DFT results

hybrid DFT (HSE06) predicts that Sn on Si's site next to interstitial Si in diamond cubic Si (Fd-3m) has a complex binding energy (positive means attraction) for Fermi level at the valence band maximum of 0.11 eV, a complex binding energy (positive means attraction) for Fermi level in the middle of the gap of 0.11 eV, a complex binding energy (positive means attraction) for Fermi level at the conduction band minimum of -0.07 eV and a complex binding energy (positive means attraction) for neutral defects of -0.05 eV.